DFT results

* In3Ga2AsSb4 (R3m), -2.25% uniaxial strain along [0001], other dimensions held: SOGGA (remark: without LO-TO splitting) highest Γ-point phonon frequency 247 cm-1
* Nb4VN5 (Amm2): DFT-PBEsol minimum optical phonon frequency ω_min at the Γ point (imaginary modes negative) 209.5 cm-1
* AlGa₄N₄P (Cm, no. 8): DFT (r2SCAN) cell volume per atom 12.6 Å3/atom
* AlCaInTe₄ (P4/nbm, no. 125): TM calculated bandgap 0.78 eV